monoclinic Ag6STeI2 (space group No. 5)
functional: PBE
hole effective mass (harmonic mean over directions): 0.811 mₑ

monoclinic PtPdRb4C4 (space group No. 12), +3% shear deformation between [010] and [100]
functional: PBEsol
remark: doubtful
hole effective mass (harmonic mean over directions): 0.526 mₑ

β-NaS (space group No. 194), -1.5% (11-20) biaxial strain
functional: PBE+D3
remark: doubtful
hole effective mass (harmonic mean over directions): 0.933 mₑ

HfZrO4 (space group P-4m2), +1.6% uniaxial strain along [110]
functional: PBE
remark: doubtful
hole effective mass (harmonic mean over directions): 1.513 mₑ

trigonal AlGa2As3 (space group No. 156)
functional: PBE
hole effective mass (harmonic mean over directions): 0.093 mₑ

tetragonal Al2BiLaO6 (space group No. 121)
functional: SCAN
remark: doubtful
hole effective mass (harmonic mean over directions): 1.278 mₑ

hieratite (K2SiF6), -0.8% strain applied along the [001] axis
functional: BLYP
remark: doubtful
hole effective mass (harmonic mean over directions): 5.138 mₑ

monoclinic PtHfS4 (space group No. 10)
functional: LDA
hole effective mass (harmonic mean over directions): 0.532 mₑ
arithmetic mean of the Voigt and Reuss shear moduli: 30.06 GPa
E_VRH: 74.98 GPa
ν_H: 0.247